Simulation summary

the gas-phase reaction Hf(CH3O)(MeCp)2(CH3) + cyclo[NHSiH2NHSiH2] → Hf(NHSiH2NHSiH2CH3)(CH3O)(MeCp)2 (second reactant: a molecular model of a silazane ring of two Si; surface modeled: silicon nitride) was studied in PBE0-D3(BJ)//ωB97X-D3(BJ) (remark: not checked against measurements; a structure keeps a stray imaginary mode), where its activation enthalpy at 298 K (from separated reactants, singlet path) equals 58.1 kJ/mol.

the gas-phase reaction BiEt3 → BiHEt2 + C2H4 was studied in ωB97M(2)//PBE0-D3(BJ) (remark: not checked against measurements), where its activation enthalpy at 298 K (one step) equals 235.2 kJ/mol.

Within r2SCAN-D4//PBE0-D3(BJ), the gas-phase reaction Zr(iPr)Cl3 → ZrHCl3 + propene (remark: not checked against measurements; the saddle lies below the separated products) is found to have an activation enthalpy at 298 K (one step) of 113.2 kJ/mol.

Within r2SCAN-D4//ωB97X-D3(BJ), the gas-phase ligand exchange MoF5 + SiH2Cl2 → MoClF4 + SiH2ClF (remark: not checked against measurements) is found to have an activation enthalpy at 298 K (from separated reactants, doublet path) of 6.6 kJ/mol.

the gas-phase oxidative addition Pt(CH2CHCH2)2 + Si2H6 → Pt(CH2CHCH2)2(SiH3)2 was studied in r2SCAN-D4//ωB97X-D3(BJ) (remark: the same calculation in ωB97M-V missed its lab check on activation energies), where its activation enthalpy at 298 K (from separated reactants, singlet path) equals 35.7 kJ/mol.

Within ωB97M-V//ωB97X-D3(BJ), AlH(CH₃)₂ + Si₂H₆ → AlH(SiH₃)(CH₃) + SiH₃CH₃ (silylation, gas phase) (remark: not checked against measurements) is found to have an activation enthalpy at 298 K (from separated reactants, singlet path) of 129.1 kJ/mol.

Within r2SCAN-D4//PBE0-D3(BJ), the gas-phase reaction Ge(OEt)4 + HF → GeF(OEt)3 + EtOH (remark: not checked against measurements; the barrier from the reactants' complex may be much higher) is found to have an activation enthalpy at 298 K (one step, from separated reactants) of 7.5 kJ/mol.

the gas-phase reaction AlH2(CH3) → Al(CH3) + H2 was studied in r2SCAN+rVV10//PBE0-D3(BJ) (remark: the same calculation in ωB97M-V missed its lab check on main-group barriers), where its activation enthalpy at 298 K (one step) equals 262.1 kJ/mol.

the gas-phase oxidative addition Ir(C2H4)(acac) + H2O → IrH(C2H4)(acac)(OH) (acac: acetylacetonate) was studied in ωB97M-V//ωB97X-D3(BJ) (remark: this method missed its lab check on activation energies), where its activation enthalpy at 298 K (from separated reactants, singlet path) equals -42.5 kJ/mol.

the gas-phase ligand exchange Ru(C2H5)Cp(CO)2 + BH3 → RuHCp(CO)2 + BH2CH2CH3 was studied in ωB97M-V//ωB97X-D3(BJ) (remark: not checked against measurements; part of the path wasn't followed, so the barrier may be higher), where its activation enthalpy at 298 K (from separated reactants, singlet path) equals 71.0 kJ/mol.

the gas-phase reaction Sn(OEt)2 → Sn(OH)(OEt) + C2H4 was studied in PBE0-D3(BJ) (remark: not checked against measurements), where its activation enthalpy at 298 K (one step) equals 253.7 kJ/mol and its activation entropy at 298 K and 1 bar (one step) equals 2 J/(mol K).

the gas-phase reaction ZnMe(NHiPr) → ZnMe(NH2) + propene was studied in ωB97M-V//PBE0-D3(BJ) (remark: not checked against measurements), where its activation enthalpy at 298 K (one step) equals 265.6 kJ/mol, its Gibbs energy of activation at 298 K and 1 bar (one step) equals 269 kJ/mol, its Gibbs energy of activation at 500 K and 1 bar (one step) equals 272 kJ/mol and its Gibbs energy of activation at 700 K and 1 bar (one step) equals 274 kJ/mol.

the gas-phase reaction SnCl3(NEt2) → SnCl3(NHEt) + C2H4 was studied in CCSD(T)//PBE0-D3(BJ) (remark: not checked against measurements), where its activation enthalpy at 298 K (one step) equals 272.1 kJ/mol.

SiCl₄ + SiH₄ → SiH₃SiCl₃ + HCl (silylation, gas phase) was studied in PBE0-D3(BJ)//ωB97X-D3(BJ) (remark: not checked against measurements), where its activation enthalpy at 298 K (from separated reactants, singlet path) equals 240.5 kJ/mol.

Within ωB97M-V//PBE0-D3(BJ), the gas-phase reaction AlCl2(OiPr) → AlHCl2 + Me2CO (remark: not checked against measurements; the saddle lies below the separated products) is found to have an activation enthalpy at 298 K (one step) of 117.5 kJ/mol, a Gibbs energy of activation at 298 K and 1 bar (one step) of 119 kJ/mol, a Gibbs energy of activation at 500 K and 1 bar (one step) of 119 kJ/mol and a Gibbs energy of activation at 700 K and 1 bar (one step) of 119 kJ/mol.

the ligand-exchange pathway from Si(OCH₃)₄ + AlH₃ to SiH(OCH₃)₃ + AlH₂(CH₃O) in the gas phase was studied in r2SCAN-D4//ωB97X-D3(BJ) (remark: not checked against measurements; the saddle lies below the separated products), where its activation enthalpy at 298 K (from separated reactants, singlet path) equals -38.5 kJ/mol.